* BiSAt (P21/m), +1.5% uniaxial strain along [100]: r2SCAN+D3(BJ) distance from astatine to the furthest atom in its first coordination sphere 3.413 angstrom, average transverse strain -0.368 %